Calculated properties

[GGA-PBEsol] anatase-phase TiO2(001) with 4.7 monodentate OH per nm², band of the O-H stretch of OH bonded to Ti (one mode per cell), 1.3 nm² supercell (remark: the real surface's full reconstruction is left out): avg. bond length (stretching bonds) = 0.973 Å
[GGA-PBEsol] Ru(0001), with a quarter layer of O in hcp hollows (2×2), band of the symmetric C-H stretch of CH3 bonded to In (2 modes per cell) at the reacting site after the step InMe3 → InMe2* + Me*, 1.0 nm² cell (remark: another conformer than in r2SCAN+rVV10; the product may have lower forms): avg. bond length (stretching bonds) = 1.102 Å
[rev-vdW-DF2] reaction Hf(CH3)Cp2* → HfCp2* + CH3* on Si-terminated HfSi(210) (axes b < c < a) (remark: this method missed its lab check): reaction barrier measured from the adsorbed reactant = 1.03 eV
[r²SCAN] tetragonal strontium titanium trioxide [I4/mcm, tetragonal], silver at the titanium position (AgTi), net magnetization 0 μB (q = +1), 1 μB (q = 0) (remark: the same atoms are lower as another defect; one charge is never the lowest (negative U); depends on the cell's size; may include a distortion of the host itself): mass-weighted lattice relaxation ΔQ between the +1 and 0 charge states = 2.09 amu^½ Å, largest single-atom relaxation between charge states +1 and 0 = 0.14 Å
[HSE] alpha-aluminum(III) oxide, copper–carbon complex (Cu_{i}–C_{O}), charge 0, spin 1/2, about C1 symmetry, nucleus: Cu with 1 C at 1.91 Å, 5 O at 2.04 to 2.10 Å and 2 Al at 2.21 to 2.23 Å, part of the defect and with the most spin (remark: transition-metal guests' couplings missed their lab check; much of the isotropic part may be the PAW potential's error; the orbital term is left out, and may be large): isotropic hyperfine coupling constant a_iso for ⁶³Cu = 482 MHz
[GGA-PBEsol] monoclinic (P21/c) HfO2 with La on 12.5% of the cation sites and compensating vacancies on 3.12% of the O sites, with the dopants filling adjacent cation planes in turn, normal to the polar phase's b axis, stress-free, Hf28La4O62 cell (remark: not checked against measurements): energy relative to the polar orthorhombic Pca2_1 phase = -25.3 meV per formula unit
[PBEsol ΔSCF on r2SCAN+rVV10 geometries] pristine Cu(111), O atom (in OH; bonded to H, and to 3 Cu of the surface) of reacted HNO3 (split into NO2 (on Cu) and OH (on Cu)), areal coverage of 1.14 per square nanometer (remark: other products may be lower): O 1s core-level binding energy relative to EF (calibrated against one experimental peak) = 531.16 eV
[PW6B95-D3(BJ)//ωB97X-D3(BJ)] gas-phase protolysis Co(Me-amd)2 + N2H4 → Co(Me-amd)(NH2NH) + HMe-amd, HMe-amd: N,N'-dimethylacetamidine, Me-amd: N,N'-dimethylacetamidinate (remark: the same calculation in ωB97M-V missed its lab check on activation energies; the saddle lies below the separated products): transition-state enthalpy relative to the free reactants at 298 K for the quartet pathway = -21.0 kJ/mol
[RPBE//rev-vdW-DF2] HCO adsorbed on Rh(111) already carrying 9.9 F adatoms per square nanometre, 1.01 nm² surface supercell (remark: the same calculation in rev-vdW-DF2 missed its lab check on clean surfaces): energy of formation from CH4(g), H2O(g) and H2(g) = 2.37 eV
[r2SCAN+rVV10] low-cristobalite SiO2(101) (single-silanol coverage: 4.9 nm⁻²), band of the bend of OH bonded to Si (mixed with the Si-O stretch of OH bonded to Si; motion of the slab's own bonds; 4 modes per cell) at the reacting site before the step O-H* + RuCpEt(CO)2 → O-Ru(C5H5)(CO)2* + C2H6, 1.6 nm² supercell (remark: not checked against measurements): surface-normal component of the infrared intensity per cell = 6.4 km/mol
[r2SCAN+rVV10//rev-vdW-DF2] SiHCl3/iPr-dad-covered CoSi2(111) (Si-terminated, 0.7 iPr-dad/nm²), 1.49 nm² cell, iPr-dad: 1,4-diisopropyl-1,4-diazabutadiene (remark: the same calculation in rev-vdW-DF2 missed its lab check on clean surfaces; the clean surface's cell may differ in width): ΔE_ads relative to the clean surface (positive = weaker adsorption) = -0.10 eV
[HSE06 on r2SCAN geometries] amorphous Ga-Zn-O with Ga:Zn = 5:1, O atom (bonded to 2 Ga and 1 Zn; 3.78 Å from the defect) at an O vacancy (charge 0; the missing O was bonded to 2 Ga and 1 Zn; nearest metals Ga at 1.3 Å, Zn at 1.8 Å, Ga at 2.4 Å, Ga at 2.9 Å and Zn at 3.5 Å) (remark: such values missed their lab check; a learned potential made the glass): ¹⁷O QCC (C_Q) = 5.43 MHz
[HSE06 ΔSCF on r2SCAN+rVV10 geometries] hydroxylated (010) face of beta-Ga2O3 bearing 5.8 terminal and 5.8 bridging OH groups per square nanometer, O atom (in CHO2; bonded to C, and to Ga of the surface; one of 2 alike) of the adsorbed product of the step OH* + HCOOH → O2CH* + H2O, areal coverage of 0.73 per square nanometer (remark: not checked against measurements; the product may have lower forms): O 1s binding energy shift relative to O bonded to C in gas-phase HCOOH = -1.57 eV
[r2SCAN+rVV10//rev-vdW-DF2] Al(C2H5)3_ad → Al(C2H5)2_ad + C2H5_ad on F-precovered RuAl(100) (Al-term., 11.2 F_ad/nm²), 1.07 nm² surface supercell (remark: the same calculation in rev-vdW-DF2 missed its lab check on clean surfaces' barriers; the layer rearranges into a higher form than its reference, and a lower one may exist; it binds differently on the clean surface): ETS(covered) − ETS(clean), both relative to the gas phase = -0.50 eV
[B3LYP-D4/C-PCM] first transition state in the aqueous oxidation of the Si-Si bond of SiH(OSiH3)2-SiH3 (a cluster model of silicon's native oxide) by H2O2 with F⁻, 3 further explicit waters, etchant at 1 mol/L, its parts already together, multistep oxidation; at this point: Si-O forms and H transfer: length of the Si–Si bond to the leaving group = 2.355 Å, unsigned wavenumber of the imaginary mode = 99 cm^-1, incipient Si–O bond length = 2.016 Å, angle between the incoming and leaving groups at the reaction center = 86 degrees
[ωB97X-D3(BJ)] encounter complex for gas-phase conversion of ReF6 and AlH3 into ReHF5 and AlH2F by ligand exchange, spin doublet: S_rel (298 K, 1 bar, separated reactants as zero) = -111.1 J/(mol K), Σq_Hirshfeld (atoms of reactant 1) = 0.23 e, total spin population on the atoms of the first reactant = 1.00
[r²SCAN] near-interface O vacancy complexed with 2 F atoms at Si4O5N2/Si(001), d_int = 4.7 Å (in a-Si4O5N2, from interface #1) (remark: one site in one model; its depth differs with its charge; not checked against measurements): passivation energy E_pass vs. molecular F2 (EF = Ev + Eg/2 of Si, exothermic if negative) = -11.16 eV, passivation reaction energy (negative if exothermic) from 2 HF, releasing H2 (Fermi level at mid-gap of Si) = -5.53 eV
[PBEsol on r2SCAN geometries] Mo3Si [Pm-3n], dissolved Y, rich limits set by the pure elements or spontaneous vacancies, ignoring other compounds (remark: the same calculation in r2SCAN missed its lab check): equilibrium activation energy for diffusion by the Mo vacancy mechanism, relative to its most stable site (Mo-rich limit) = 5.06 eV, equilibrium activation energy Q for diffusion via Mo vacancies in the Si-rich limit, measured from its lowest-energy site = 4.57 eV
[r²SCAN] ZnO (hexagonal, P63mc) with 2.78% As occupancy on the Zn site (1.2×10²¹ cm⁻³), neutral dopants repeated periodically, r2SCAN lattice constants of the undoped host, site symmetry m (Cs), SOC neglected (remark: the same calculation in HSE06 missed its lab check; another form is close in energy, and other methods may prefer it): theoretical band-gap change ΔEg for jellium electron doping of the pure host to the same carrier concentration = -0.025 eV, blue shift of the absorption edge of the undoped host at the same electron concentration in jellium = 1.335 eV, electron optical mass in the jellium-doped pure host at equal carrier density = 0.469 m0, unscreened plasma frequency of the undoped host with the same number of electrons in a jellium background = 1.86 eV
[r2SCAN on HSE06 geometries] HfO2 [Pca21], Si on Hf's site next to Ta on Hf's site, charge -2, spin 1/2, about C1 symmetry, nucleus: Hf with 7 O at 2.01 to 2.38 Å, 3.36 Å from the atom with the most spin (remark: hardly checked against measurements for such a metal; the electron may be partly the host's own; the isotropic part lacks core polarization): ¹⁷⁷Hf Fermi contact hyperfine interaction = 6.76 MHz, ¹⁷⁷Hf anisotropic hyperfine parameter b (A∥ = a + 2b) = 0.21 MHz
[r2SCAN+rVV10] tetragonal (P42/nmc) ZrO2 with Eu on 6.25% of the cation sites and compensating vacancies on 1.56% of the O sites, stress-free, one quasi-random Zr30Eu2O63 cell (remark: not checked against measurements; 4f levels left out): theoretical VBM–CBM gap (counting any defect levels) = 4.5 eV
[ωB97M-V/SMD//B3LYP-D4 with 12 explicit outer waters and a learned potential's vibrations] aqueous conversion of [Ce(SO4)(OH)(H2O)7]⁺ (capped square antiprismatic, singlet, ligand bound by 1 sulfuryl O) to [Ce(SO4)(OH)(H2O)5]⁺ (square antiprismatic, singlet, ligand bound by 2 sulfuryl O), balanced by liquid water; ligand, in any protonation state: sulfate (remark: not checked against measurements; unsure by about 10 kJ/mol): ΔG° at 25 °C = 10.0 kJ/mol
[GGA-PBEsol] metallic silver (Ag) [Fm-3m, cubic], scandium replacing silver at the pure edge (1/2)⟨110⟩ dislocation, slip vector 1/2⟨110⟩ on (111), line sense along ⟨112⟩, one defect per 9.9 Å of dislocation length: bulk value of the shortest Sc bond length = 2.88 Å, q_Löwdin(Sc), bulk = 0.14 e
[r²SCAN] RhSi [Pnma], In migration by the vacancy mechanism, on Si's site, paired with a vacancy of Si, axes b < a < c: net atomic charge of In from Bader analysis, lowest-energy state = 0.68 e, magnetic moment of In in the lowest-energy state = 0 Bohr magnetons, ΔV_rel (ground state) = 4.9 Å³, shortest In–Rh interatomic distance in the most stable configuration = 2.58 Å, shortest In–Si interatomic distance in the most stable configuration = 2.69 Å